In the lab, unstrained NiAl (Pm-3m) shows a density of 5.9 g/cm³ (298 K). r2SCAN predicts that B2 nickel monoaluminide (+1% uniaxial deformation along [110]) has a density of 6.032 g/cm³, an avg. NN distance r$_{NN}$ of 2.476 Å, a shortest bond length from Al to its first coordination sphere of 2.476 Å, a longest Al–neighbour distance in the first coordination sphere of 2.492 Å and an average transverse strain of -0.237 %.

r2SCAN+D3(BJ) gives BiSbS2F2 (Pmn21) an effective mass of electrons of 0.48 m₀.

r2SCAN+rVV10 predicts that PdGeTe4 (P2/m) has a volume of 27 Å^3/atom.

HSE06 predicts that tetragonal Ga$_5$IrY (P4/mmm) has a theoretical electronic band gap of 0.0 eV.

PBEsol gives Y2CuZnAs2O2 (P-4m2) (+1.6% biaxial strain in the (110) plane) a DOS within ~0.2 eV of E$_F$ of 0.185 states/eV per atom, an elastic strain energy of 3.920 meV atom⁻¹ and a half-trace of the in-plane stress tensor (compression negative) of 2.334 GPa.

PBEsol predicts that rhombohedral As$_3$Ga$_2$In$_5$P$_4$ (R3m) has a volume of 25 Å^3/atom.

LDA gives tetragonal Rb$_4$SSe (P4/mmm) a volume of 37 Å^3/atom.

rVV10 predicts that trigonal GeS$_2$Se$_2$Si (P-3m1) (remark: without LO-TO splitting) has a highest-frequency Γ mode without LO–TO splitting of 494 cm⁻¹.

PBEsol gives ZrHfTiO (Immm) a DOS within ~0.4 eV of E$_F$ of 0.556 states/eV per atom, a G$_{Hill}$ of 84.74 GPa, an isotropic Young's modulus in the Voigt–Reuss–Hill (VRH) scheme of 213.7 GPa, a highest Gamma-point phonon wavenumber of the calculated cell of 540.3 cm⁻¹, an energy of mixing ΔE$_{mix}$ (reference states: ZrTi$_2$O and ZrHf$_2$O, both in space group Cmmm) of -4.192 meV atom⁻¹ and a Poisson's ratio (Hill) of 0.261.

r2SCAN+rVV10 predicts that orthorhombic Mo$_3$NbTaTi (Cmm2) has a volume of 16 Å^3/atom.

HSE06 gives RbBiCl3F (Cm) a theoretical electronic band gap of 4.5 eV.

vdW-DF2 gives ZrTiGe (P-62m) a heat of formation of -0.6 eV/atom.

PBEsol predicts that InGaBAlP4 (Pm) (-2.4% uniaxial strain along [001]) has a volume of 19 Å^3/atom.

HSEsol gives cubic Co$_2$GaGe (Fm-3m) (+4.5% biaxial strain parallel to (001), zero out-of-plane strain) a magnetization M of 0.5 Bohr magnetons per atom.

MACE-MPA-0 (machine-learned potential) gives orthorhombic AgAuBaMg$_2$ (Fmm2) a volume of 26 Å^3/atom.

LDA gives trigonal AsCaMg$_2$P (P3m1) a static dielectric constant ε$_0$ of 15.